According to r²SCAN, Al at the Σ3 (111)[1-10] symmetric tilt grain boundary in bcc W (substituting for W, 1.44 solute atoms per nm²) has a d_min(Al-W) of 2.48 Å, a net atomic charge of the Al solute from Bader analysis of 1.55 e and a grain boundary expansion relative to the clean boundary, measured along the boundary normal of -0.04 Å.